{"compound": "RhCp(CO) adsorbed on Rh(211)", "method": "rev-vdW-DF2", "remark": "some starts fell apart, so it may be short-lived", "nearest-neighbour distance from adsorbate Rh to surface Rh [Å]": 2.56, "shortest interfacial C–Rh bond, adsorbate C to surface Rh [Å]": 2.01, "longest rhodium-carbon bond length in the adsorbate [Å]": 2.13, "longest C-C bond length in the adsorbate [Å]": 1.48, "length of the C–O bond in the adsorbed state [Å]": 1.18}